Simulation summary

We ran HSE06 hybrid DFT on zinc-blende BeSe (F-43m) and found that its theoretical band gap is 3.47 eV. When BeSe (F-43m) is measured, the band gap is 4.2 eV. When monoclinic ScGeO2N (C2/m) is calculated with HSE06 hybrid DFT, the theoretical band gap is 2.82 eV.